formula; symmetry; method; remark; result; expt.
ZrPt; Cmcm; the RPA on formation and cohesion (on r2SCAN's orbitals); from hcp Zr; RPA formation energy -1.13 eV atom⁻¹; formation enthalpy = -190 kJ/mol
CaMnSi2O6; C2/c; r2SCAN+U; -; "largest local moment 4.22 Bohr magnetons; magnetization 0.00 T; energetic preference for ferromagnetism over the lowest-lying alternative ordering -8 meV per magnetic atom"; -
TiFeAl₂(110) surface; I4/mmm, #139; r2SCAN; perhaps lowered by a distortion; γ_surf 1.9 J/m2; -
dehydrated dioptase (copper metasilicate); -; r2SCAN+U; -; "modulus of rigidity 35 GPa; tensile modulus 93 GPa"; -
Mn₃Co₂Ge₅; Pmmm, #47; r2SCAN; -; volume per atom 14 Å³ per atom; -
Cu₄SnTe₄; C2/m, #12; r2SCAN+rVV10; -; calculated band gap E_g 0.0 eV; -
CsKAg₄Te₂Se; C2/m, #12; r2SCAN+rVV10; -; net spin moment 0.0 μB per atom; -
LiTi(CN2)2; Pbcn; r2SCAN; -; "largest local moment 0.67 Bohr magnetons; magnetization 0.14 T; spin polarization ratio at the Fermi energy (absolute value) 100 %; energetic preference for ferromagnetism over the lowest-lying alternative ordering 12 meV per magnetic atom"; -